Simulation summary

[PBEsol] Ru [P63/mmc], solute Si on the (0001) surface, unreconstructed, with the A step (close-packed, with a square microfacet), on the vicinal (01-19) surface with terraces 10.5 Å wide on average, between A and B steps in turn, one Si per 8.1 Å of step (remark: not checked against measurements): step-edge binding energy Eb (most favourable terrace site to most favourable step site, positive for attraction to the step) = 0.40 eV, change in step energy per unit length on moving Si from the terrace to the step = -50 meV/Å, dilute-limit Boltzmann estimate of log10(best step site occupancy/best terrace site occupancy) at 25 °C = 6.8, dilute-limit Boltzmann estimate of log10(best step site occupancy/best terrace site occupancy) at 200 °C = 4.3, dilute-limit Boltzmann estimate of log10(best step site occupancy/best terrace site occupancy) at 400 °C = 3.0
[r²SCAN+rVV10 on rescaled PBEsol geometries] Cu [Fm-3m], adsorbed atomic S on the (100) surface, unreconstructed, with the step along [011], on the vicinal (9 -1 1) surface with terraces 11.4 Å wide, one S per 7.6 Å of step (remark: not checked against measurements; the binding is too near zero to tell its sign): step-edge binding energy Eb (most favourable terrace site to most favourable step site, positive for attraction to the step) = 0.00 eV, change in step energy per unit length on moving S from the terrace to the step = 0 meV/Å, dilute-limit Boltzmann estimate of log10(best step site occupancy/best terrace site occupancy) at 25 °C = 0.0, dilute-limit Boltzmann estimate of log10(best step site occupancy/best terrace site occupancy) at 200 °C = 0.0, dilute-limit Boltzmann estimate of log10(best step site occupancy/best terrace site occupancy) at 400 °C = 0.0